Computed values

Task: estimate the DFT-r2SCAN result for tetragonal Si₃Ge₂Sn [I4̄m2, no. 119] (uniaxially strained by -3.6% along [001]) (remark: without LO-TO splitting).
Answer: highest zone-center phonon frequency 465 cm-1

Task: estimate the DFT-r2SCAN result for hexagonal K₄Na₂AsP [P6̄m2, no. 187] (remark: without LO-TO splitting).
Answer: highest zone-center phonon frequency 173 cm-1

Q: What does CHGNet 0.3.0 (machine-learned potential) give for trigonal Cd₂STe [P3m1, no. 156] (remark: without LO-TO splitting)?
A: The highest zone-center phonon frequency is 222 cm-1.

Q: What does EAM (force field) give for tetragonal TaNi₂Cu [I4̄m2, no. 119] (remark: without LO-TO splitting)?
A: The highest zone-center phonon frequency is 284 cm-1.

Q: What does HSEsol give for hexagonal ZrAuAl [P6₃/mmc, no. 194] (under uniaxial strain of +3% in the [112̄0] direction, other dimensions fixed) (remark: without LO-TO splitting)?
A: The highest zone-center phonon frequency is 329 cm-1.

Task: estimate the DFT-r2SCAN result for cubic Mg₂Sr [Fd3̄m, no. 227] (remark: without LO-TO splitting).
Answer: highest zone-center phonon frequency 243 cm-1

Q: What does DFT-r2SCAN give for tetragonal Pt₂Si (remark: without LO-TO splitting)?
A: The highest zone-center phonon frequency is 327 cm-1.

Task: estimate the DFT-HSE06 result for Zr2Si3C4Ge [I-4m2] (remark: without LO-TO splitting).
Answer: highest zone-center phonon frequency 728 cm-1

Task: estimate the DFT (LDA) result for trigonal CaInSiH [P3m1, no. 156] (same cell size and shape as CaInGeH) (remark: without LO-TO splitting).
Answer: highest zone-center phonon frequency 1215 cm-1

Q: What does PET-OMat-S (machine-learned potential) give for monoclinic Ta₃CuAl₂ [P2/m, no. 10] (remark: without LO-TO splitting)?
A: The highest zone-center phonon frequency is 335 cm-1.

Task: estimate the DFT (LDA) result for cubic LiPbIrH₆ [F4̄3m, no. 216] (remark: without LO-TO splitting).
Answer: highest zone-center phonon frequency 1983 cm-1

Task: estimate the r2SCAN+D3(BJ) result for trigonal Ge₂SnS₂Se₄ [P3m1, no. 156] (remark: without LO-TO splitting).
Answer: highest zone-center phonon frequency 352 cm-1